Computed values

| formula | space group | method | wavenumber of the lowest-lying optical phonon at the Brillouin zone centre (negative if imaginary) [cm-1] |
|---|---|---|---|
| Cd2SeTe | P-4m2 | PBEsol | 37.15 |